Q: What does GW (G₀W₀@HSE06) give for triclinic Zr₂HfSe₃S₃ in P1?
A: The calculated E_gap is 1.58 eV.

Q: What does r2SCAN meta-GGA give for trigonal AlGaScN₃ in P3m1 (+1% strain along [1-100], no Poisson relaxation)?
A: The calculated E_gap is 1.72 eV.

Q: What does HSE06 hybrid DFT give for orthorhombic TaSi₃CGe₃ in Pmm2?
A: The calculated E_gap is 0.00 eV.

Q: What does LAK give for SnS in P3m1?
A: The calculated E_gap is 0.48 eV.
Measurements on SnS (Pnma) find a band gap of 1.06 eV (single crystal, 300 K, indirect, XPS and IPES).

Q: What does HSE06 hybrid DFT give for rhombohedral Al₄CdAs₄Se in R3m?
A: The calculated E_gap is 2.25 eV.

Q: What does HSE06 hybrid DFT give for trigonal GeSi₃ in P3m1 ((0001)-plane biaxial strain: +1.2%)?
A: The calculated E_gap is 0.95 eV.

Q: What does HISS give for Mg2Si in Fm-3m?
A: The calculated E_gap is 0.71 eV.
As measured, it has a band gap of 0.77 eV (cubic).

Q: What does HSE06 hybrid DFT give for monoclinic Y₂ZnF₈ in C2/m?
A: The calculated E_gap is 8.46 eV.

Q: What does HSEsol give for cubic Mn₃V in Pm-3m?
A: The calculated E_gap is 0.00 eV.

Q: What does HSE06 hybrid DFT give for hexagonal ditungsten nitride (W₂N) in P6₃/mmc ((10-10)-plane biaxial strain: +3%)?
A: The calculated E_gap is 0.00 eV.

Task: estimate the HSE06 hybrid DFT result for Mg2Cd2HgSeTe4 in Cm (-2% biaxial strain in the (010) plane).
Answer: calculated E_gap 1.57 eV

Task: estimate the r2SCANh result for monoclinic GaKSe₂ in C2/c ((001)-plane biaxial strain: +0.8%).
Answer: calculated E_gap 3.52 eV

Q: What does DFT (PBEsol) give for tetragonal Co₂CaGeP in I4mm?
A: The calculated E_gap is 0.00 eV.

Task: estimate the HSE06+D3(BJ) result for rhombohedral As₂SSe₂ in R-3m.
Answer: calculated E_gap 0.68 eV
When As2SSe2 (amorphous) is measured, the optical gap is 1.94 eV.

Q: What does HSE06 hybrid DFT give for Pd2Ga3 in P-3m1 (on the lattice of Pd2Al3)?
A: The calculated E_gap is 0.00 eV.

Task: estimate the HSE06 hybrid DFT result for tetragonal potassium niobate.
Answer: calculated E_gap 2.90 eV

Q: What does DFT (PBEsol) give for monoclinic GaRbCl₃ in C2/m?
A: The calculated E_gap is 3.82 eV.

Task: estimate the HSE06 hybrid DFT result for stannite HgCu₂GeS₄ in I-42m (-0.75% strain applied along the [110] axis).
Answer: calculated E_gap 1.22 eV
In experiments on unstrained HgCu2GeS4 (high-temperature orthorhombic, Pmn21), the band gap is 1.6 eV.

Task: estimate the HSE06 hybrid DFT result for full-Heusler Fe₂MnSi (+1.6% biaxial strain in (110), no Poisson relaxation).
Answer: calculated E_gap 0.00 eV

Q: What does evGW0@PBEsol give for orthorhombic Sc₂S₂Te in Immm?
A: The calculated E_gap is 2.15 eV.

Task: estimate the DFT (PBEsol) result for orthorhombic Al₂Ti₃La₃C₂ in Fmmm.
Answer: calculated E_gap 0.00 eV

Q: What does HSE06 hybrid DFT give for orthorhombic PtK₂Te₂ in Immm?
A: The calculated E_gap is 1.53 eV.

Task: estimate the HISS result for orthorhombic LuAcS₃ in Cmcm.
Answer: calculated E_gap 2.14 eV

Task: estimate the sX-LDA result for In2O3 in Pbcn (+1.5% uniaxial strain along [010]).
Answer: calculated E_gap 2.21 eV
When unstrained In2O3 (Ia-3) is measured, the band gap is 2.62 eV (single crystal, indirect forbidden, optical absorption).